Simulation summary

| Compound | Symmetry | System | Functional | Remark | Result |
|---|---|---|---|---|---|
| α-Zr | P6_3/mmc | at 8 GPa | PBEsol | - | ab-plane ρ × λ 12.66 10⁻¹⁶ Ω m²; ρλ along the c-axis 7.920 10⁻¹⁶ Ω m² |
| BaPbSn2O6 | P4/mmm | - | PBEsol | - | V/N 13.8 Å³/atom |
| ordered W0.5Mo0.5 | Cmme | +2% (010) biaxial strain | r2SCAN | - | D(E) averaged from about 0.2 eV below to about 0.2 eV above EF 0.514 states/eV per atom; average electron speed at the Fermi level 7.505 10⁵ m/s; E_strain 18.16 meV/atom; mean biaxial stress (tension positive) 8.897 GPa |
| Y2Fe5Ni5 | Amm2 | +2% (001) biaxial strain | PBE | doubtful | E_strain 7.761 meV/atom |